When a shorted MIM capacitor with a wurtzite Al0.67Sc0.33N(0001) dielectric and Mo(110) electrodes (8 cation planes thick, ordered alloy with zigzag chains of the rarer cation, bcc Mo strained to fit the film, abrupt single-domain model, with Sc in place of all the outermost cations at its top interface, at the top electrode) is calculated with RPBE on r²SCAN+rVV10 geometries (remark: the same calculation in r2SCAN+rVV10 missed its lab check; carriers spilled into the film in r2SCAN+rVV10, so barriers and fields reflect a pinned band edge, not the interface; includes any change in the interface's bonding), the change in the interfacial barrier E_C − E_F on ferroelectric switching (P away from minus toward the electrode) is -2.46 eV.